{"formula": "Ag", "sg": "Fm-3m", "case": "free-standing 1.19 nm thick (111) film, 5 atomic layers, with 6.9 O atoms/nm² adsorbed in an ordered layer on the top face, 300 K, current along [10-1], by projection on atomic spheres", "xc": "DFT (r2SCAN)", "remark": "magnetic here, unlike the bulk, perhaps spuriously", "proportion of the total ballistic conductance G_bal in the oxygen adlayer [%]": 8.2, "ballistic conductance projected onto layer 1 from the top, normalized to the total [%]": 12.5, "ballistic conductance projected onto layer 2 from the top, normalized to the total [%]": 18.5, "ballistic conductance projected onto layer 3 from the top, normalized to the total [%]": 20.7, "ballistic conductance projected onto layer 4 from the top, normalized to the total [%]": 21.0, "ballistic conductance projected onto layer 5 from the top, normalized to the total [%]": 19.1}